formula & space group & case & functional & remark & result & lab value \\
\hline
ordered Hf$_{0.5}$Zr$_{0.5}$S$_2$ & P2/m, monoclinic & -1% biaxial strain in the (100) plane & PBE+D3(BJ) & without LO-TO splitting & highest phonon wavenumber at q = 0 (without LO–TO splitting) 331 cm⁻¹ & - \\
Pb$_4$Sn$_3$S$_5$Se$_2$ & R3m, rhombohedral & - & GGA-PBE & - & ΔE$_f$ -0.49 eV per atom & - \\
cubic lead(II) titanate & Pm-3m, cubic & started as Pmmm & PBE+U & - & bulk modulus B$_0$ 172 GPa & PbTiO3 (tetragonal perovskite, P4mm): bulk modulus = 85.7 GPa (X-ray diffraction) \\
FeCo2S4 & Fd-3m & - & GGA-PBEsol & - & calculated density 5.247 g/cm^3; average nearest-neighbor distance 2.121 Å; lattice parameter a 9.144 Å; average of the 4 shortest interatomic distances from the Fe site 2.077 Å & - \\
HfWO$_5$ & Pmn2$_1$, orthorhombic & -0.5% uniaxial strain along [100] & SevenNet-0+D3(BJ) (machine-learned potential) & - & cell volume per atom 14.4 A^3/atom & - \\
LaNbO$_3$ & Pm-3m, cubic & - & r²SCAN & - & calculated density 6.995 g/cm^3; average nearest-neighbor distance 2.193 Å; lattice parameter a 4.050 Å; average of the 12 shortest interatomic distances from the La site 2.864 Å & a = 4.02 Å (cubic, powder, slight oxygen excess, Debye-Scherrer X-ray diffraction) \\
Bi4PO4Br & C2/m & - & r²SCAN & doubtful: it includes the strain energy of another functional's geometry & ΔE$_f$ -1.00 eV per atom & - \\
Co$_4$AlSiO$_8$ & F-43m, cubic & +2.4% uniaxial strain along [111], other dimensions held & GGA-PBE & - & average nearest-neighbor distance 1.821 Å; min. O–1NN distance 1.684 Å; maximum first-shell bond length around oxygen 1.797 Å & - \\
GeBi$_3$SbTe$_7$ & P3m1, trigonal & -0.75% biaxial strain in the (0001) plane & rVV10 & - & hole effective mass m$_h$* harmonically averaged over directions 0.088 m₀; ΔE vs. the undeformed cell 0.774 meV atom⁻¹; mean in-plane stress (negative in compression) -0.496 GPa & - \\
InN & F-43m & -4.5% biaxial strain in the (001) plane & PET-OMAD-S+D3(BJ) (machine-learned potential) & - & minimum optical phonon frequency ω$_{min}$ at the Γ point (imaginary modes negative) 470.9 cm⁻¹ & - \\
SbTaF$_8$ & P2/m, monoclinic & - & SevenNet-0+D3(BJ) (machine-learned potential) & - & cell volume per atom 14.8 A^3/atom & - \\
h-boron nitride & - & +0.8% uniaxial strain along [11-20] & rev-vdW-DF2 & - & ΔE vs. the undeformed cell 1.427 meV atom⁻¹; stress along the uniaxial loading direction (positive for tension) 6.590 GPa & - \\
ZrNb$_5$CN$_5$ & P3m1, trigonal & - & PET-MAD-S 1.6 (machine-learned potential) & - & cell volume per atom 11.0 A^3/atom & - \\
WS2 & - & sheet, -1% biaxial strain in its plane & GGA-PBE & - & average nearest-neighbor distance 2.422 Å; out-of-plane distance between the outermost atoms 3.509 Å; min. W–1NN distance 2.400 Å; maximum first-shell bond length around tungsten 2.758 Å & - \\
ordered Ga$_{1.5}$Al$_{0.5}$O$_3$ & R3, rhombohedral & +3% biaxial strain in the (0001) plane & PET-OMAD-S (machine-learned potential) & - & cell volume per atom 9.8 A^3/atom & - \\
Li$_2$SbNbO$_6$ & R-3, rhombohedral & -1% uniaxial strain along [11-20] & r²SCAN & doubtful & hole effective mass m$_h$* harmonically averaged over directions 2.048 m₀ & - \\